bare (111)-oriented iridium surface, ordered monolayer of the amine C8H19N (R-NH2 → RNH2*, R = octyl), grafting density 5.24 molecules/nm², 1 per simulation cell | rev-vdW-DF2 (remark: not checked against measurements) | work function of the bare surface: 5.79 eV
4H-SiC (P63mc), O on C's site next to Sc on Si's site, 4H polytype, charge 0, spin 1/2, on the hexagonal site of C and the quasi-cubic site of Si, about C1 symmetry, nucleus: O with 2 Si at 1.73 Å and 1 Sc at 2.05 Å, part of the defect, 2.54 Å from the atom with the most spin | DD-PBE0 on HSE06 geometries | isotropic ¹⁷O hyperfine constant A_iso: -102 MHz | anisotropic ¹⁷O hyperfine coupling constant b (A∥ = a + 2b): -10.9 MHz | quadrupolar coupling constant χ of oxygen-17: -5.28 MHz | atomic spin population (Voronoi partitioning): 0.101 electrons
gaseous BF2(OH2), name: aquadifluoroboron | binary-encounter-Bethe (BEB) theory on G0W0 levels//ωB97X-D3(BJ) (remark: not checked against measurements) | electron-impact ionisation rate coefficient for Maxwellian electrons at kT = 2 eV: 1.7e-16 m³/s | electron-impact ionisation rate coefficient for Maxwellian electrons at kT = 3 eV: 1.1e-15 m³/s | electron-impact ionisation rate coefficient for Maxwellian electrons at kT = 5 eV: 6.3e-15 m³/s | electron-impact ionisation rate coefficient for Maxwellian electrons at kT = 10 eV: 3.5e-14 m³/s
CuAl2 (I4/mcm), C16 structure, in tension along [110], other stresses relaxed | r²SCAN (remark: the structure may change to another form before the highest stress; past the first instability in r2SCAN) | lateral strain ε_lat normal to the plane containing the load axis and [001] at 15% longitudinal tensile strain: -5.9 % | lateral strain ε_lat normal to the plane containing the load axis and [001] at 17.5% longitudinal tensile strain: -7.3 % | lateral strain ε_lat normal to the plane containing the load axis and [001] at 20% longitudinal tensile strain: -8.7 % | lateral strain ε_lat normal to the plane containing the load axis and [001] at 22.5% longitudinal tensile strain: -9.4 % | lateral strain ε_lat normal to the plane containing the load axis and [001] at 25% longitudinal tensile strain: -9.6 % | lateral strain ε_lat normal to the plane containing the load axis and [001] at 26.2% longitudinal tensile strain: -9.8 %